Calculated properties

crystal & space group & case & functional & remark & result & expt. \\
\hline
C$_{7}$H$_{6}$Bi$_{2}$ & P2$_{1}$, #4 & - & HSE06+D3 & - & calculated density 3.821 g/cm^3; average nearest-neighbor distance 1.290 Å; cell length a 8.610 Å; unit cell dimension b 6.633 Å; c-axis lattice parameter 8.345 Å; interaxial angle β in the conventional cell 112.1 deg & - \\
C2H12F6N6Ti & C2/m & at 4 GPa & rVV10 & - & lowest zone-center optical phonon frequency (negative if imaginary) 60.65 cm-1 & - \\
body-centered cubic Ag & - & +2.4% strain applied along the [001] axis & SCC-DFTB (tight binding) & - & computed band gap E$_{g}$ 0.00 eV & unstrained Ag (Fm-3m): band gap = 0 eV (a metal, no gap) \\
Sc$_{2}$N$_{3}$ & P-3m1, #164 & with the lattice vectors of U$_{2}$N$_{3}$ & PBEsol & - & lowest zone-center optical phonon frequency (negative if imaginary) -187.2 cm-1 & - \\
TiFeIr6 & P-6m2 & - & PBEsol & not the ground state & density of states within about 0.2 eV of the Fermi energy 0.790 states/eV per atom; spin polarization near the Fermi level 31.40 %; Voigt–Reuss–Hill shear modulus 165.8 GPa; modulus of elasticity (Hill average) 422.6 GPa; elastic tensor component C$_{11}$ 561.1 GPa; elastic tensor component C$_{12}$ 178.8 GPa & - \\
BaYAlO4 & I4mm & - & SevenNet-l3i5 (machine-learned potential) & without LO-TO splitting & top zone-centre optical mode 679 cm-1 & - \\
Co2FeSi & Fm-3m & +3% uniaxial strain along [111] & PET-OMat-S (machine-learned potential) & - & ΔE vs. the undeformed cell 8.082 meV per atom; uniaxial stress (tension positive) 7.494 GPa & - \\
FeTa$_{4}$P & P4/mcc, #124 & (001) plane strained biaxially by +2.4% & PBEsol & - & reflectivity R(λ = 589 nm) 57.10 %; optical constant n at 193 nm 1.838 & - \\
Ir$_{3}$Re & P6$_{3}$/mmc, #194 & - & r²SCAN & doubtful & density of states within about 0.2 eV of the Fermi energy 0.779 states/eV per atom & - \\
CaPt6B2 & P6/mmm & - & rMS-RPBEl & - & density of states within about 0.2 eV of the Fermi energy 0.298 states/eV per atom & - \\
SiI$_{3}$F & Pnma, #62 & under an applied pressure of 4.5 GPa & rVV10 & doubtful & electron effective mass 0.65 m_0 & - \\
Pt$_{3}$S$_{2}$Se$_{2}$Te$_{2}$ & P3m1, #156 & +3% strain along the [11-20] axis, no transverse cell relaxation & rev-vdW-DF2 & doubtful: the k-mesh, or the interpolation on it, may be too coarse & density of states within about 0.2 eV of the Fermi energy 0.341 states/eV per atom & - \\